First-principles data

freestanding (01-12)-oriented α-Al2O3 (corundum structure, R-3c) film 8 cation layers thick, orientation given for a 4.8 × 4.8 × 13.0 Å bulk cell, top and bottom each with 1 × (O exchanged for 2 F) per 24 Å² by LDA on r2SCAN+rVV10 geometries (remark: not checked against measurements) -> surface energy σ (mean of both faces, relative to the crystal and free HF and H2O at 0 K) 0.7 J m⁻², energy relative to the bulk α (corundum, R-3c) phase and free HF and H2O at 0 K 138.8 meV per cation, formation energy of the F-substituted slab from the clean slab and HF with loss of H2O, per O replaced by 2 F (negative if favourable) -1.975 eV, magnitude of the vacuum potential step across the slab 0.01 eV
homonuclear pair of neutral barium atoms in isolation, lowest state found, referenced to the free atoms by scalar-relativistic LDA (remark: not checked against measurements) -> pair interaction energy at an interatomic distance of 2.4 Å 2.501 eV, pair interaction energy at an interatomic distance of 2.6 Å 1.018 eV, pair interaction energy at an interatomic distance of 2.8 Å 0.347 eV, pair interaction energy at an interatomic distance of 3 Å 0.034 eV, pair interaction energy at an interatomic distance of 3.25 Å -0.136 eV
the gas-phase reaction BH(NMe2)2 → BH(NMe2) + NMe2 by PBE0-D3(BJ) (remark: not checked against measurements) -> bond-breaking enthalpy at 298 K 453.2 kJ mol⁻¹, ΔS of reaction at T = 298 K and p = 1 bar 194 J/(mol K)
reaction Ir(EtCp)(cod)* → Ir(EtCp)* + cod* on Ir(111), cod: 1,5-cyclooctadiene by harmonic transition-state theory on rev-vdW-DF2 (remark: this method missed its lab check on barriers; DFT didn't follow the whole path) -> log10 kf(200 °C) in s⁻¹ -2.7, log10 kf(300 °C) in s⁻¹ 0.1, log10 kf(400 °C) in s⁻¹ 2.1, log₁₀(k_−1/s⁻¹), reverse step, per site with θ = 1 for each reacting adsorbate, T = 300 °C -19.2, log10 γ at 300 °C, γ = reaction probability per gas-surface collision -6.7
beta-Ga2O3 (C2/m), Zn on Ga's site, charge 0, spin 1/2, on the Ga site with 4 O at a mean 1.84 Å, about Cs symmetry, nucleus: Ga with 6 O at 1.94 to 2.09 Å, 3.71 Å from the atom with the most spin by HSE06 (remark: the isotropic part lacks core polarization) -> ⁶⁹Ga isotropic hyperfine coupling -3.35 MHz, dipolar hyperfine coupling T(⁶⁹Ga) (A∥ = A_iso + 2T) 0.33 MHz
fluorinated wurtzite ZnO(0001) (5.6 bridging F/nm²) after substitution of 3.7 O/nm² by 2 F each, reaction O(surface) + F2(g) → 2 F(surface) + 1/2 O2(g), surface unit cell of 1.08 nm² by r2SCAN+rVV10 (remark: not checked against measurements; the polar slab has an unscreened field) -> mean differential reaction energy over the range from zero to this coverage -4.93 eV
TiSi2 (Fddd), Ga_Ti, Δμi ≤ 0 and vacancy E_f ≥ 0 as the only bounds on the rich limits, no limits from other compounds by RPBE on r2SCAN geometries (remark: not checked against measurements) -> dissolution energy of Ga from bulk Ga (Ti-rich) 3.77 eV, dissolution energy of Ga from bulk Ga (Si-rich) 2.22 eV
monoclinic HfO2, N_i–Sn_Hf pair, charge state -3, at the O site coordinated by 3 Hf at 2.04–2.14 Å by r²SCAN (remark: such values missed their lab check) -> initial-state chemical shift of the oxygen 1s binding energy for one atom 1.7 Å from the centre of the defect, referenced to the perfect lattice -1.43 eV, initial-state chemical shift of the oxygen 1s binding energy for one atom 2.3 Å from the centre of the defect, referenced to the perfect lattice -0.60 eV, initial-state chemical shift of the oxygen 1s binding energy for one atom 2.4 Å from the centre of the defect, referenced to the perfect lattice -0.51 eV, initial-state chemical shift of the oxygen 1s binding energy for one atom 2.7 Å from the centre of the defect, referenced to the perfect lattice -0.48 eV, initial-state chemical shift of the oxygen 1s binding energy for one atom 2.9 Å from the centre of the defect, referenced to the perfect lattice -0.73 eV, initial-state chemical shift of the oxygen 1s binding energy for one atom 3.1 Å from the centre of the defect, referenced to the perfect lattice -0.81 eV
c-CeO2(110) (fluorite, Fm-3m, free-standing slab, 8 cation layers), 2 H2O adsorbed on each surface per 42 Å² cell by one-shot HSE06 on r2SCAN+rVV10 orbitals and geometries (remark: not checked against measurements; sensitive to the arrangement of H; one-shot gaps come out too wide in this compound; the k-mesh can miss a band edge) -> depth of the bulk conduction band minimum below the mean vacuum level of the two faces 1.86 eV
isolated neutral Te–Bi atom pair, energies in the center-of-mass system, classical scattering by the repulsive branch of the lowest state identified by scalar-relativistic r2SCAN (remark: not checked against measurements) -> transport cross section at 100 eV 6.25 Å², transport cross section at 300 eV 4.08 Å², transport cross section at 1000 eV 2.38 Å², transport cross section at 3000 eV 1.32 Å²
gaseous ZrPhCl3 by PBE0-D3(BJ) -> Zr-L bond length (L bound through C) 2.168 angstrom, Zr-L bond length (L bound through Cl) 2.331 angstrom, q_IAO of the central Zr 1.30 e, Bader partial charge on the Zr centre 2.32 e
Au2Be (I4/mmm) by r2SCAN + Boltzmann transport (remark: this method missed its lab check) -> ρph along the a axis at 673 K 19.5 μΩ-cm, electron-phonon resistivity at 673 K along [001] 19.3 μΩ-cm, phonon-limited electrical resistivity at 673 K, averaged over directions 19.4 μΩ-cm
CHCHCCCHCHCC adsorbed on Al/Ir-terminated IrAl(110) by rev-vdW-DF2 -> smallest bond length between C of the adsorbate and Ir of the surface 1.92 angstrom, smallest bond length between C of the adsorbate and Al of the surface 2.15 angstrom, r_max(C–C), adsorbate-internal bonds 1.47 angstrom
gaseous Hdmpd, name: 2,4-dimethyl-1,3-pentadiene by binary-encounter-Bethe (BEB) theory on Hartree-Fock orbitals with an ωB97M-V threshold (remark: not checked against measurements) -> total EI cross section (10 eV) 0.367 Å², total EI cross section (12 eV) 0.997 Å², total EI cross section (15 eV) 2.28 Å², total EI cross section (20 eV) 5.95 Å², total EI cross section (30 eV) 11.6 Å², total EI cross section (50 eV) 16.3 Å²
the reaction CH2C(C)C(C)CHO* → CH2C(C)C(C)CO* + H* on Ru(0001) by RPBE//rev-vdW-DF2 (remark: not checked against measurements) -> ΔE of reaction with adsorbates at infinite separation -0.05 eV
the gas-phase dissociation GeMe2I2 → GeMe2I + I by CCSD(T)//ωB97X-D3(BJ) (remark: not checked against measurements) -> bond dissociation energy D_0 2.88 eV
a-Si3N4 with 4.3 NH2/nm² and 4.3 NH/nm², reaction Ru(tmm)(CO)3 → Ru(tmm)(CO)2* + CO (Ru(tmm)(CO)3 = tricarbonyl(trimethylenemethane)ruthenium) at a full inhibitor layer of methanesulfonic acid (bound by MeSO3H + NH2* → CH3SO3* + NH3; 3.4 per nm²), less one molecule per cell,, 1.16 nm² supercell, gas pressure 10 Pa by transition-state theory on HSE06-D3(BJ)//r2SCAN+rVV10 (remark: not checked against measurements; an unconfirmed saddle; its edge-sharing tetrahedra may be unusually reactive; one patch of a glass that a learned potential made; the slab has a lower form; with estimated vibrations) -> log10 of the net rate per site in s⁻¹ at 150 °C, ignoring competing reactions -15.9, log10 of the net rate per site in s⁻¹ at 250 °C, ignoring competing reactions -12.9, log10 of the net rate per site in s⁻¹ at 350 °C, ignoring competing reactions -10.9
silanol-terminated SiO2 (α-cristobalite, (101) face) with 4.9 single ≡Si–OH sites per nm², surface O atom (bonded to H, and to P of the adsorbate; accepting an H bond from O, donating an H bond to O; 1.4 Å above the adsorbate-free surface's top heavy atom) beside reacted PF5 (split into F4HOP (with OH from the slab, with no bond to the surface) and F (on Si)), at a coverage of 0.61/nm² by r2SCAN+rVV10 (remark: other products may be lower) -> O–H bond length 0.99 angstrom, length of the O-P bond to the adsorbed species 1.57 angstrom, H-to-acceptor separation in the H bond donated to oxygen 1.69 angstrom, H···A contact length of the accepted hydrogen bond (D = O) 1.98 angstrom
CoSi2(001)/Pca2_1-Hf0.5Zr0.5O2(001)/CoSi2(001) junction in short circuit with Co termination of both electrodes, 8 cation planes thick, ordered alloy, fluorite-type CoSi2 strained to fit the film, abrupt single-domain model, polarization counted from cubic fluorite, polarized from bottom to top, with one O vacancy in the outermost layer at the bottom interface, one per 53 Å², neutral cell by LDA on r2SCAN+rVV10 geometries (remark: not checked against measurements; the electrode is strained by up to 5.1%) -> uncorrected E_form per vacancy with μ set by O2 at 0 K 4.35 eV
isolated neutral I–Xe atom pair, lowest state found, referenced to the free atoms by scalar-relativistic MP2 (remark: not checked against measurements) -> pair interaction energy at an interatomic distance of 0.8 Å 820.2 eV, pair interaction energy at an interatomic distance of 0.9 Å 529.9 eV, pair interaction energy at an interatomic distance of 1 Å 347.3 eV, pair interaction energy at an interatomic distance of 1.1 Å 234.9 eV, pair interaction energy at an interatomic distance of 1.2 Å 163.3 eV, pair interaction energy at an interatomic distance of 1.3 Å 115.5 eV
low-density amorphous InGaZnO4 (mass density 5.53 g/cm³) containing an H_i defect, defect charge -1, Ga–H bond of 1.54 Å, H to nearest O 2.50 Å by r²SCAN (remark: a learned potential made the glass; this method's wavenumbers just missed their lab check) -> highest hydrogen mode frequency, harmonic 2024 1/cm, Bader charge on H -0.37 e
NH3 on clean GaSb(110), associative (non-dissociative) adsorption at 0.63 nm⁻² by r2SCAN+rVV10 -> q_ads (Bader, net) 0.09 e, change in vacuum level on adsorption -0.41 eV
EtCp adsorbed on Ni-terminated δ-Ni2Si(100) (axes b < a < c) by rev-vdW-DF2 (remark: this method missed its lab check) -> formation energy (reference species: CH4(g), H2(g)) 5.38 eV
LaPdGa6 (P4/mmm), r2SCAN structure by r2SCAN + SOC + Boltzmann transport with a constant relaxation time (remark: the same calculation in r2SCAN missed its lab check on Hall coefficients for a constant mean free path; so anisotropic that a polycrystal's value can lie far from the mean) -> ordinary RH at 295 K (H ∥ a, low-field limit, negative if electron-like) 4.53 ×10⁻¹⁰ m³/C, RH (ordinary, B → 0, B ∥ c, T = 295 K, negative if electron-like) 1.97 ×10⁻¹⁰ m³/C, ordinary RH at 295 K (low-field limit, directional average, negative if electron-like) 3.68 ×10⁻¹⁰ m³/C
a-In–Ga–Zn–O with cation ratio In:Ga:Zn = 1:1:2, Zn atom (bonded to 4 O; 3.97 Å from the defect) at an O vacancy (charge +2; the missing O was bonded to 2 In and 2 Zn; nearest metals Zn at 2.1 Å, In at 2.1 Å, In at 2.5 Å, Zn at 2.7 Å and Zn at 3.3 Å) by r²SCAN (remark: not checked against measurements; a learned potential made the glass; without the cell's charged background, about 0.2 eV higher per unit of positive charge; with the core hole its sign may differ) -> ΔEB(Zn 1s, initial state) with respect to the pristine-film Zn average 0.14 eV, initial-state contribution to the Zn 1s binding energy shift, referenced to the same atom with no defect present 0.23 eV
adsorbate-free Mo(110), surface Mo atom (bonded to 10 Mo, and to C of the adsorbate; level with the adsorbate-free surface's top heavy atom; one of 4 alike) beside reacted CF2 (split into CF (on Mo) and F (on Mo)), at a coverage of 0.89/nm² by r2SCAN+rVV10 (remark: other products may be lower) -> smallest bonded Mo–Mo distance 2.64 angstrom, upper end of the Mo–Mo bond-length range 3.28 angstrom, length of the Mo-C bond to the adsorbed species 2.07 angstrom
As-doped wurtzite Al0.75Sc0.25N (4.17% anion substitution), no applied stress, one SQS realization with cell contents Al36Sc12N46As2, uniformly poled (one domain) by LDA (remark: not checked against measurements) -> stiffness coefficient C11 310 GPa, stiffness coefficient C12 149 GPa, stiffness coefficient C13 123 GPa, stiffness coefficient C33 252 GPa, stiffness coefficient C44 93 GPa
C at the Mo(110)/TaN(0001) coincidence interface with Ta-terminated WC-type TaN, lowest-energy site, one solute atom per 1.05 nm², 15:14 surface unit cell match, twist angle 0.4°, TaN strain 1.4% and -0.7% by r²SCAN (remark: an idealized interface, with no sites tried inside the TaN) -> shortest C-Mo distance from the solute 2.05 angstrom, shortest C-Ta distance from the solute 2.11 angstrom, C solute charge from Bader analysis -1.86 e, Voronoi volume of the C solute 9.6 Å³
O vacancy occupied by a single H atom in amorphous In-Ga-Zn-O (In:Ga:Zn = 4:1:1), charge -1, H coordinated by Zn at 1.68 Å and In at 1.87 Å, nearest-neighbour O of H at 2.56 Å by r²SCAN (remark: a learned potential made the glass; this method's wavenumbers just missed their lab check) -> highest hydrogen mode frequency, harmonic 1712 1/cm, Bader charge on H -0.46 e
gas-phase reaction Al2(CH3)4Cl2 → 2 Al(CH3)2Cl by rev-vdW-DF2//PBE0-D3(BJ) (remark: not checked against measurements) -> heat of dissociation at 298 K 118.1 kJ mol⁻¹
tetragonal PbTiO3(001) film (space group P4mm) between two short-circuited SrO-terminated SrRuO3(001) electrodes, abrupt interfaces, cubic perovskite SrRuO3 strained to match a single-domain, TiO2-terminated film of 17 cation planes, biaxial film strain -2% by r2SCAN+rVV10 (remark: not checked against measurements) -> principal strain ε_min of the electrode constrained to the film lattice (negative if compressive) -3.0 %, first principal strain ε1 of the electrode lattice-matched to the film (tension positive) -3.0 %
cyclo[C(CH2CH3)CH2CH2CH2CH2]* + * → cyclo[C(CH2CH3)CH2CH2CH2CH]* + H* on NiAl(110) (Al/Ni-terminated) by harmonic transition-state theory on r2SCAN+rVV10//rev-vdW-DF2 (remark: the same calculation in rev-vdW-DF2 missed its lab check on barriers) -> log10 kf(200 °C) in s⁻¹ 13.0, log10 kf(300 °C) in s⁻¹ 13.1, log10 kf(400 °C) in s⁻¹ 13.1, log₁₀(k_−1/s⁻¹), reverse step, per site with θ = 1 for each reacting adsorbate, T = 300 °C 6.5